Compound  Symmetry  Case  Method  Remark  Result
TiNb2Ru3  P4/mmm  -  r2SCAN meta-GGA  -  formation energy -0.4 eV atom⁻¹
Ga$_{2}$Pt$_{2}$SrBa  P$\bar{3}$m1  Rb$_{\mathrm{Ba}}$, 1 in 4  HSE06 hybrid DFT  -  mean density of states in a window of roughly ±0.4 eV centred on E$_{F}$ 0.535 states/eV per atom
Rb3NaW2O8  P-3m1  Se substituting for O (2-fold site), 1 in 24  r2SCAN meta-GGA  -  a 6.165 angstrom; lattice parameter c 8.127 angstrom; average distance from the impurity site to its closest neighbour 2.325 angstrom; ΔV/V (per-atom volumes) 3.411 %
Pt$_{3}$TeS$_{4}$Se  -  2D slab  r2SCAN meta-GGA  doubtful  conduction band minimum below the vacuum level 4.0 eV
VLiF$_{4}$  Cmmm  (010) surface plane, 10.0 Å film  r2SCAN meta-GGA  -  conduction band minimum below the vacuum level 5.5 eV
PdIrGe$_{2}$  Pmn2$_{1}$  -  HISS+SOC  -  mean density of states in a window of roughly ±0.2 eV centred on E$_{F}$ 0.117 states/eV per atom
AgMg$_{2}$Ca$_{3}$  P4/mmm  Zn$_{\mathrm{Mg}}$, 1 in 8  DFT (PBEsol)  -  substitution energy E$_{sub}$ -0.1 eV
Ga$_{5}$In$_{3}$Se$_{4}$S$_{4}$  Pm  2D slab, 2 layers  HISS  -  computed band gap 2.6 eV